First-principles data

According to r2SCAN+rVV10, ordered SnS0.75Se0.75Te0.5 (space group P3m1) has a mean density of states in a window of roughly ±0.4 eV centred on E_F of 0.173 states/eV per atom, an isotropic shear modulus μ (Hill approximation) of 17.50 GPa, a polycrystalline Young's modulus (Hill) of 44.42 GPa, a stiffness matrix element C11 of 94.92 GPa, a stiffness matrix element C12 of 38.82 GPa and a stiffness matrix element C13 of 13.96 GPa. At the DFT (r2SCAN) level, Ba10CaLa (space group I4/mmm) (+2% isotropic strain within the (100) plane) shows a mean density of states in a window of roughly ±0.4 eV centred on E_F of 1.496 states/eV per atom, an elastic strain energy of 3.250 meV per atom and a mean biaxial stress (tension positive) of 0.405 GPa. According to r2SCAN+rVV10, yttrium monosilicide (space group P2_1/m) has a mean density of states in a window of roughly ±0.4 eV centred on E_F of 0.488 states/eV per atom. According to DFT (LDA), In4AuSb4As (space group Imm2) has a mean density of states in a window of roughly ±0.4 eV centred on E_F of 0.412 states/eV per atom. According to AM05, TaNbC (space group Cm) has a mean density of states in a window of roughly ±0.4 eV centred on E_F of 0.438 states/eV per atom. According to DFT (r2SCAN), Ir3S8 (space group R-3) has a mean density of states in a window of roughly ±0.4 eV centred on E_F of 0.232 states/eV per atom, an isotropic shear modulus μ (Hill approximation) of 87.64 GPa, a polycrystalline Young's modulus (Hill) of 213.0 GPa, a stiffness matrix element C11 of 250.2 GPa, a stiffness matrix element C12 of 75.72 GPa and a stiffness matrix element C13 of 68.02 GPa. At the optB88-vdW level, PtRh (space group R-3m) shows a mean density of states in a window of roughly ±0.4 eV centred on E_F of 1.650 states/eV per atom. At the DFT (LDA) level, Sc3Co6In2Ga (space group C2/m) shows a mean density of states in a window of roughly ±0.4 eV centred on E_F of 0.519 states/eV per atom. According to DFT (r2SCAN), Ba2Sr2ZnAu (space group P-4m2) has a mean density of states in a window of roughly ±0.4 eV centred on E_F of 1.155 states/eV per atom, a max. Γ phonon freq. (computed cell) of 103.3 cm⁻¹ and an E_mix (ref. Sr4ZnAu and Ba4ZnAu, both P4/mmm) of 5.636 meV per atom. At the r2SCAN+SOC level, W2NbCN2 (space group Imm2) shows a mean density of states in a window of roughly ±0.4 eV centred on E_F of 0.334 states/eV per atom. At the r2SCAN+SOC level, AgPtCuAl (space group Pmmm) shows a mean density of states in a window of roughly ±0.4 eV centred on E_F of 0.339 states/eV per atom. At the SOGGA level, SrAgI6 (space group P-1) shows a mean density of states in a window of roughly ±0.4 eV centred on E_F of 0.370 states/eV per atom. At the WC level, V2B (space group I4/mcm) shows a mean density of states in a window of roughly ±0.4 eV centred on E_F of 0.606 states/eV per atom. At the PBEsol+D3(BJ) level, In2Al5As4Bi3 (space group R3m) (fixed In2Al5As4Sb3 cell) shows a mean density of states in a window of roughly ±0.4 eV centred on E_F of 0.097 states/eV per atom. According to DFT (r2SCAN), CaLaIr2Sn2 (space group P4mm) has a mean density of states in a window of roughly ±0.4 eV centred on E_F of 0.500 states/eV per atom and a max. Γ phonon freq. (computed cell) of 204.3 cm⁻¹. At the hybrid DFT (HSE06) level, BaAg3Ga (space group I4mm) shows a mean density of states in a window of roughly ±0.4 eV centred on E_F of 0.383 states/eV per atom and a max. Γ phonon freq. (computed cell) of 169.1 cm⁻¹. According to r2SCAN+D3(BJ), Pt2SnPdSe8 (space group P-1) has a mean density of states in a window of roughly ±0.4 eV centred on E_F of 0.177 states/eV per atom, a max. Γ phonon freq. (computed cell) of 240.6 cm⁻¹ and an E_mix (ref. PtPdSe4 and PtSnSe4, both C2/m) of 5.301 meV per atom. At the DFT (PBEsol) level, YZrB4 (space group P6/mmm) (superlattice with 2/2 periodicity) shows a mean density of states in a window of roughly ±0.4 eV centred on E_F of 0.238 states/eV per atom. According to r2SCAN+D3(BJ), Ti2MoAl3 (space group P2/m) has a mean density of states in a window of roughly ±0.4 eV centred on E_F of 0.581 states/eV per atom. According to hybrid DFT (HSE06), Mn3GaN (space group P4/mmm) (remark: not the ground state) has a mean density of states in a window of roughly ±0.4 eV centred on E_F of 0.325 states/eV per atom and a largest atomic spin magnetic moment of 3.862 μB. Experiment gives Mn3GaN (cubic, Pm-3m) an ordered moment of 2.34 μB (for Mn, 4.2 K). At the DFT (r2SCAN) level, Ta2ZrN3 (space group Ima2) shows a mean density of states in a window of roughly ±0.4 eV centred on E_F of 0.236 states/eV per atom. At the MS-PBEl level, Zr2Pt (space group Immm) shows a mean density of states in a window of roughly ±0.4 eV centred on E_F of 0.596 states/eV per atom. At the hybrid DFT (HSE06) level, MnV2S4 (space group P-1) (remark: not the ground state) shows a mean density of states in a window of roughly ±0.4 eV centred on E_F of 0.242 states/eV per atom and a largest atomic spin magnetic moment of 3.858 μB. According to DFT (PBEsol), ordered ReSTe0.75Se0.25 (space group R3m) (-0.5% isotropic strain within the (0001) plane) has a mean density of states in a window of roughly ±0.4 eV centred on E_F of 0.192 states/eV per atom, an elastic strain energy of 0.584 meV per atom and a mean biaxial stress (tension positive) of -0.929 GPa.